Calculated properties

zinc substituting for hafnium near the interface of amorphous HfO2 on amorphous InGa3Zn2O8, 0.1 Å into the amorphous InGa3Zn2O8 from interface 1, at a site bonded to 6 O | DFT (r2SCAN) (remark: one site in one model; a metastable level in HSE06; the glass itself may hold the carrier; includes a wider rearrangement of the stack; not converged with the cell's size; its depth differs with its charge; the same calculation in HSE06 missed its lab check) | -1/-2 CTL referenced to the VBM of amorphous InGa3Zn2O8 0.89 eV